First-principles data

A neutral Pd vacancy (next to 3 Al and 6 Y) in YPdAl (P31m) (27-atom cell, from the pure elements) was studied in PET-OMat-S (machine-learned potential), where its formation enthalpy equals 2.20 eV. A neutral V_Ti center in orthorhombic Ti-Ta-Al compound TiTaAl6 (Cmmm, No. 65) (32-atom cell, chemical potentials of the pure elements) was studied in rev-vdW-DF2 (remark: doubtful: it includes the strain energy of another functional's geometry), where its formation enthalpy equals 2.14 eV. Within r2SCAN+rVV10, a neutral O_i center in monoclinic hafnium zirconium nitride (Hf5ZrN6) (P2/m, No. 10) (24-atom cell, chemical potentials of the pure elements) (remark: doubtful: it includes the strain energy of another functional's geometry) is found to have a formation enthalpy of -0.44 eV. A neutral V_N center (site 4 of 8) in monoclinic ScB7N8 (Cm, No. 8) (48-atom cell, chemical potentials of the pure elements) was studied in GGA-PBE (remark: doubtful: it includes the strain energy of another functional's geometry), where its formation enthalpy equals 5.75 eV. A neutral V_Ge center (6-fold site) in cubic SnGe5N8 (F-43m, No. 216) (28-atom cell, chemical potentials of the pure elements) was studied in LAK (remark: doubtful: it includes the strain energy of another functional's geometry), where its formation enthalpy equals 7.41 eV. A neutral B interstitial in simple cubic Ge (Pm-3m) (32-atom cell, from the pure elements) was studied in PET-MAD-S 1.6 (machine-learned potential), where its formation enthalpy equals 1.96 eV. A neutral Na-on-Ag antisite (next to 6 Cl) in Ag2Na2Cl3Br (Pmm2) (under +2.4% of biaxial strain in the (001) plane (on the ordered crystal's own axes), 32-atom cell, from the pure elements) was studied in GGA-PBE, where its formation enthalpy equals -2.78 eV. A neutral V_C center (site 4 of 5) in trigonal SnSi4C5 (P3m1, No. 156) (30-atom cell, chemical potentials of the pure elements) was studied in PW91 (remark: doubtful: it includes the strain energy of another functional's geometry), where its formation enthalpy equals 3.56 eV.